| compound | space group | case | functional | remark | energy relative to the ferromagnetically initialized solution [meV per V atom] |
|---|---|---|---|---|---|
| VS | P63mc | spins up-down-up-down | r2SCAN | doubtful | 50.58 |
| cubic HfV | Pm-3m | collinear uudd ordering | LDA | doubtful | -30.00 |